First-principles data

With r2SCAN, we obtain for Re$_{5}$Si$_{3}$ (space group I4/mcm, tetragonal) a ΔH$_{f}$ of -0.11 eV/atom. In the lab, it shows a formation enthalpy of -157.3 kJ/mol (tetragonal, 298 K, uncertainty 62.8 kJ/mol).
Calculations on Ta2CoC (space group P63/mmc) (no spin) with r2SCAN yield a density of 13.75 g/cm3, an E$_{coh}$ per atom of 7.31 eV/atom and a density of states at the Fermi level of 0.678 per eV per atom.
Calculations on CaCu5-type Co$_{5}$Y with r2SCAN yield a density of 7.74 g/cm3, an E$_{compound}$ − E$_{competing}$ phases of 23 meV per atom, an E$_{coh}$ per atom of 4.68 eV/atom and a density of states at the Fermi level of 1.35 per eV per atom. Experimentally, it has a density of 7.6 g/cm³ (X-ray density).
Calculations on AcRa$_{2}$SbO$_{6}$ (space group R$\bar{3}$, rhombohedral) with HSE06 yield a computed smallest direct band-gap energy E$_{g}$,dir of 5.14 eV.
Calculations on CdNi2O4 (space group Imma) with r2SCAN+U yield a net magnetization of 0.29 μ_B/atom.
Calculations on B$_{4}$O$_{3}$N$_{2}$ (space group Imm2, orthorhombic) with r2SCAN yield a ΔH$_{f}$ of -1.92 eV/atom.
Calculations on mercury telluride (space group Pa$\bar{3}$, cubic) with PBE yield a net magnetization of 0.00 μ_B/atom.
With r2SCAN, we obtain for NiMnO$_{5}$S (space group Imma, orthorhombic) a volume of 11.5 Å³/atom.
Calculations on the (0001) surface plane of SnTiO$_{3}$ (space group R$\bar{3}$, rhombohedral) (against: water) with band alignment (HSE06, as a correction to r2SCAN) yield a HSE06 driving force for photocatalytic H₂ evolution at pH 7 of 1.18 eV, a HSE06 driving force for water oxidation at pH 7 of 0.11 eV and a HSE06 minimum band-edge margin for overall water splitting at neutral pH of 0.11 eV.
Calculations on La$_{2}$BaO$_{4}$ (space group R$\bar{3}$m, rhombohedral) with r2SCAN yield a volume of 17.9 Å³/atom.
With HSE06, we obtain for KPF6 (space group Cmc21) a computed smallest direct band-gap energy E$_{g}$,dir of 10.08 eV.
With r2SCAN+rVV10, we obtain for ZrOTe (space group Cmcm, orthorhombic) a net magnetization of 0.00 μ_B/atom.
Calculations on potassium tetrafluoromanganate(III) (space group C2/c, monoclinic) with r2SCAN (remark: the magnetic order is undecided) yield a largest atom-resolved magnetic moment of 3.24 μ_B, a spontaneous magnetization of 0.52 T and an energetic preference for ferromagnetism over the lowest-lying alternative ordering of 0.0 meV per magnetic atom. When KMnF4 (P21/c) is measured, the ordered moment is 3.06 μB (for Mn, low temperature, neutron diffraction).
With r2SCAN, we obtain for MnYGe (space group P6$_{3}$/mmc, hexagonal) a ΔH$_{f}$ of -0.58 eV/atom.
With r2SCAN+U, we obtain for FeF3 (space group R3) a density of 3.81 g/cm3. As measured, FeF3 (R-3c) has a density of 3.52 g/cm³ (293 K).
Calculations on CrK$_{2}$I$_{4}$ (space group I4/mmm, tetragonal) with r2SCAN yield a volume of 43.6 Å³/atom.
Calculations on Ta$_{3}$La$_{2}$Rb$_{3}$O$_{12}$ (space group R3m, rhombohedral) with r2SCAN yield a volume of 15.0 Å³/atom.
With r2SCAN, we obtain for VBaO$_{3}$ (space group Pm$\bar{3}$m, cubic) a net magnetization of 0.20 μ_B/atom.
Calculations on In$_{2}$TlCs$_{2}$ (space group I4/mmm, tetragonal) with PBE yield a net magnetization of 0.00 μ_B/atom.
With PBE, we obtain for CrAl$_{2}$CoO$_{6}$ (space group R3, rhombohedral) a net magnetization of 0.00 μ_B/atom.
Calculations on Be3O(CN2)2 (space group P3m1) (compare: mixture) with BEEF-vdW against the same mixture yield a BEEF-vdW energy relative to the mixture of competing phases of 86 meV per atom.
Calculations on Mg12Ni2Sn3 (space group I4/mmm) with r2SCAN yield a volume of 20.8 Å³/atom.
With r2SCAN+rVV10, we obtain for GST (space group P3m1, trigonal) a ΔH$_{f}$ of -0.08 eV/atom. In the lab, Ge2Sb2Te5 (layered tetradymite-like, P-3m1) shows a formation enthalpy of -96.16 kJ/mol (298 K, silver-saturated, extrapolated from 455-505 K, EMF of galvanic cells).
With HSE06, we obtain for AuI$_{2}$Cl (space group Cm, monoclinic) a computed smallest direct band-gap energy E$_{g}$,dir of 1.97 eV.